Calculated properties

[hybrid DFT (HSE06)] interstitial H near the interface of amorphous HfO2 on amorphous Al2O3, 1.0 Å into the amorphous Al2O3 from interface 1, bonded to 1 O at charge +1, bonded to 1 Al + 1 Hf at charge -1 (remark: one site in one model; a metastable level; the H stays a proton, with its electrons on the stack's own atoms; this method missed its lab check): Fermi level above the amorphous Al2O3 VBM at which charge states 0 and -1 have equal formation energy = 2.60 eV, thermodynamic transition level (0/-1), energy below the conduction band minimum of amorphous Al2O3 = 2.84 eV
[TASK] interstitial oxygen near the interface between amorphous Al2O3 and the underlying amorphous SiO2, within the a-Al2O3 film, 2.6 Å away from interface no. 1, (1 Al, 1 Si)-coordinated at net charge +1, (1 Al, 1 Si)-coordinated at net charge -2 (remark: one site in one model; a metastable level in HSE06; the glass itself may hold the carrier; the defect moves or rebonds away from this site; the same calculation in HSE06 missed its lab check): Fermi level above the amorphous Al2O3 VBM at which charge states +1 and 0 have equal formation energy = 0.29 eV